First-principles data

Within PBEsol, F6 Hg1 Mg2 (P-31m) is found to have a ΔH_f of -2.79 eV/atom.
Within PBE, Cl5 Cs1 Hg4 (I4/mmm) is found to have an average volume per atom of 32.4 A^3/atom.
Within r2SCAN, Ag1 Cs1 Cu1 F6 (C2/c) is found to have a maximum altermagnetic spin splitting of 0.16 eV, a mean altermagnetic spin-splitting energy ⟨ΔE⟩ of 0.036 eV and an energy by which the lowest altermagnetic ordering is favored over its best non-AM competitor of 43.9 meV per magnetic atom.
Within PBE, Co3 Ta4 (I-43d) is found to have a computed VBM–CBM gap of 0.00 eV.
Ni2FeOF5 (P-421m) (element: Fe) was studied in r2SCAN+U+V, where its average linear-response Hubbard U (r2SCAN) equals 4.92 eV and its mean linear-response V (metal–ligand, r2SCAN) equals 0.82 eV.
Co1 Mn3 O8 Tl1 (R3m) was studied in HSE06, where its computed minimum direct band gap equals 2.96 eV.
Measurements on La3 Ni1 (Pnma) find a formation enthalpy of -52.1 kJ/mol. Within r2SCAN, La3 Ni1 (Pnma) is found to have a ΔH_f of -0.17 eV/atom.
As3 Eu1 Rh4 (P4/mmm) was studied in r2SCAN, where its computed VBM–CBM gap equals 0.00 eV.
Within r2SCAN+D4, H4 Lu2 O5 (P21) is found to have a crystal density of 6.63 g/cm^3 and an E_compound − E_competing phases of 31 meV atom⁻¹.
B6 Mo1 Np1 U1 (Pbam) was studied in r2SCAN, where its ΔH_f equals -0.59 eV/atom.
Within PBE, zircon-type SmCrO4 is found to have a crystal density of 5.19 g/cm^3, an E_compound − E_competing phases of -47 meV atom⁻¹ and a density of states at the Fermi level of 0.82 per eV per atom.
Ga1 Rb1 Sn1 Te4 (P4/nbm) was studied in r2SCAN+rVV10, where its total magnetic moment per atom equals 0.00 μB/atom.
Bi1 Ge1 O6 Ta1 (Cc) was studied in r2SCAN+rVV10, where its crystal density equals 8.90 g/cm^3, its E_compound − E_competing phases equals 50 meV atom⁻¹ and its cohesive energy equals 5.80 eV/atom.
Br1 Ga1 Se1 (Pnma) (gap: HSE06, wavelength: 589, thickness: 500) was studied in r2SCAN+rVV10 with independent particles and HSE06's gap, at long wavelengths, where its index of refraction n(λ → ∞) at the independent-particle level equals 2.26 and its long-wavelength birefringence in the independent-particle approximation equals 0.040.
When C1 Li1 N1 (orthorhombic, Pnma) is measured, the density is 1.025 g/cm³. Within r2SCAN, C1 Li1 N1 (P63mc) is found to have a crystal density of 1.18 g/cm^3 and a cohesive energy of 4.88 eV/atom.
Zr2O3Se (P21/m) was studied in r2SCAN, where its total magnetic moment per atom equals 0.00 μB/atom.
Hg1 Nd2 O4 (C2/m) was studied in r2SCAN+rVV10 (remark: 4f moments left out), where its total magnetic moment per atom equals 0.00 μB/atom.
Within the RPA on formation and cohesion (on PBEsol's orbitals), Pt1 Sc2 Si1 (Amm2) is found to have a formation energy E_f at the RPA level of -1.03 eV/atom.
Within PBE, Fe1 O6 Sb1 Sc1 (P312) is found to have a ΔH_f of -1.87 eV/atom.
Within r2SCAN, Ga2 La1 Mg2 (I4/mmm) is found to have an average volume per atom of 22.9 A^3/atom.
Experiment gives CdS (P63mc) a formation enthalpy of -34 kcal/mol. wurtzite CdS was studied in r2SCANh, where its ΔH_f equals -0.84 eV/atom.
Within r2SCAN, Cu1 O7 Rb4 Si2 (P-1) is found to have an average volume per atom of 18.5 A^3/atom.
Ni3 Si2 Y1 (P6/mmm) was studied in r2SCAN, where its ΔH_f equals -0.72 eV/atom.
N1 Y1 Zr1 (R3m) (no spin) was studied in rev-vdW-DF2, where its crystal density equals 5.93 g/cm^3 and its density of states at the Fermi level equals 0.549 per eV per atom.